Calculations on TiVO4 [Cmmm] with r2SCAN+U yield an a-axis electron effective mass of 0.75 m0 and a me* along c of 1.5 m0.
Calculations on SrAg2SiSeS3 [P1] with r2SCAN yield a band gap pressure coefficient of -21.7 meV/GPa, a calculated band gap volume deformation potential of 0.98 eV, a calculated hydrostatic deformation potential of the lowest direct gap (dE/d ln V) of 1.96 eV and a K of 44.9 GPa.
Calculations on Sr6Fe5O15 [P1] with r2SCAN+U yield a mean atoms-in-molecules (AIM) basin volume for Sr of 16.6 Å3, a mean atoms-in-molecules (AIM) basin volume for Fe of 7.3 Å3 and a mean atoms-in-molecules (AIM) basin volume for O of 14.0 Å3.
With r2SCAN+rVV10, we obtain for Rb2Ag2ZrSe3S [P1] an E above hull of 24 meV atom⁻¹, a cohesive energy Ec of 3.93 eV/atom and a calculated density of 4.78 g/cm3.
With r2SCAN, we obtain for Ti3Nb2In3 [Immm] an electronic density of states at the Fermi level N(EF) of 0.58 per eV per atom.
With r2SCAN+rVV10, we obtain for La4IrPtSe2 [P2/m] a mean imaginary dielectric constant ε₂ due to interband transitions at wavelengths of 800 to 2500 nm of 12.
With r2SCAN, we obtain for Fr2KCuF6 [Fm-3m] an electron DOS mass mde of 30 m0, a CB effective density of states at 300 K of 4.1e+21 cm⁻³, a CB1–CB2 separation within the CBM spin channel of 0.00 eV, a hole DOS mass mdh of 38 m0, a Nv at 300 K of 5.9e+21 cm⁻³ and a ΔE to next VB (same spin) of 0.00 eV.
With r2SCAN, we obtain for Ac2Be2SiO7 [P-421m] a number of 2p electrons per oxygen atom in filled states of 4.9 and an occupied O 2p band center relative to the valence band maximum of -2.49 eV.